DFT results

1. Ru adatom on Ir(111): r2SCAN+rVV10 (remark: functionals disagree on its spin) distance to the nearest Ir atom (at the easiest hop's saddle) 2.41 Å, height above the clean surface's outermost atom (at the easiest hop's saddle) 1.95 Å, Bader charge (at the easiest hop's saddle) 0.36 e, magnitude of its Hirshfeld spin moment (at the easiest hop's saddle) 2.45 μB